DD-r²SCANH predicts that orthorhombic Sn3MgO4 in No. 38 has a computed lowest direct band-gap energy E_dir of 3.416 eV.

HSE06 gives hexagonal Ba2CuAgSb2 in No. 187 a computed lowest direct band-gap energy E_dir of 0.955 eV.

r2SCAN gives rhombohedral ordered In0.25Sc0.75N in No. 160 (+1.2% biaxial strain parallel to (0001)) a computed lowest direct band-gap energy E_dir of 2.147 eV.

r2SCAN predicts that tetragonal Ba2AgSbO6 in No. 87 (uniaxial strain ε = -1.2% along [001]) has a computed lowest direct band-gap energy E_dir of 1.047 eV.

HSE06@PBE gives monoclinic KSb in No. 14 a computed lowest direct band-gap energy E_dir of 1.144 eV. In experiments on it, the band gap is 0.9 eV.

evGW@r²SCAN gives InYAl2N4 in P3m1 (-3% biaxial strain in the (0001) plane) a computed lowest direct band-gap energy E_dir of 2.599 eV.

TASK gives monoclinic C4H6N6O3 in No. 15 (under 4 GPa) a computed lowest direct band-gap energy E_dir of 2.736 eV.

DD-r²SCANH predicts that rhombohedral Sr2LaTaO6 in No. 148 (in the Ca2LaTaO6 lattice) has a computed lowest direct band-gap energy E_dir of 6.559 eV.